DFT results

[r2SCAN] P at the Σ9 (114)[1-10] symmetric tilt grain boundary in fcc Cu, substituting for Cu 1.0 Å from the boundary plane, one solute atom per 1.08 nm² (remark: this method missed its lab check): E_seg vs. substitutional solute in bulk Cu (E_seg < 0: segregation favored) = -0.16 eV